Simulation summary

We ran rev-vdW-DF2 on MoNI3/β-Mo2N(001) (mixed Mo/N termination) (remark: this method missed its lab check; the program warned about an electronic state; some starts fell apart, so it may be short-lived) and found that its formation energy (against Mo(s), HI(g), NH3(g) and H2(g)) is -5.85 eV.
We ran RPBE//rev-vdW-DF2 on CH2CHCH2 on O-precovered Ir(211) (3.7 O/nm²) (surface cell area 1.09 nm²) (remark: the same calculation in rev-vdW-DF2 missed its lab check on clean surfaces) and found that its formation energy (against CH4(g) and H2(g)) is 3.08 eV and its change in adsorption energy from the clean surface (positive if weaker) is 1.21 eV.